Computed values

DFT-r2SCAN run on Y2WMnSi2C [Cm] finished: ρλ product along the least favorable axis = 72.4 ×10⁻¹⁶ Ω m²
DFT-r2SCAN run on Ir6RhV [#123] finished: ρλ product along the least favorable axis = 6.64 ×10⁻¹⁶ Ω m²
r2SCAN+rVV10 run on BaAu2SnBi [I-4m2] finished: ρλ product along the least favorable axis = 32.9 ×10⁻¹⁶ Ω m²
DFT-r2SCAN run on Ba3Cu2Ga9 [#71] finished: ρλ product along the least favorable axis = 32.5 ×10⁻¹⁶ Ω m²
DFT-r2SCAN run on Sb9ZnZr5 [#85] finished: ρλ product along the least favorable axis = 113 ×10⁻¹⁶ Ω m²
DFT-r2SCAN run on Y2Pd5In [I4mm] finished: ρλ product along the least favorable axis = 22.9 ×10⁻¹⁶ Ω m²
DFT-r2SCAN run on Ir2La4Sn [#63] finished: ρλ product along the least favorable axis = 46.4 ×10⁻¹⁶ Ω m²
DFT-r2SCAN run on IrMg2Sn [#194] finished: ρλ product along the least favorable axis = 37.0 ×10⁻¹⁶ Ω m²
DFT-r2SCAN run on AsAuPd6 [#12] finished: ρλ product along the least favorable axis = 14.5 ×10⁻¹⁶ Ω m²
DFT-r2SCAN run on Co2IrRh [#99] finished: ρλ product along the least favorable axis = 20.5 ×10⁻¹⁶ Ω m²
DFT-r2SCAN run on Mo3PtTi4 [#47] finished: ρλ product along the least favorable axis = 10.5 ×10⁻¹⁶ Ω m²
DFT-r2SCAN run on In2TaTi3 [#164] finished: ρλ product along the least favorable axis = 28.7 ×10⁻¹⁶ Ω m²